Simulation summary

andradite (Ca3Fe2Si3O12) | hybrid DFT (HSE06) | bulk modulus 153 GPa; vs lab value: bulk modulus = 157 GPa (andradite garnet, adiabatic)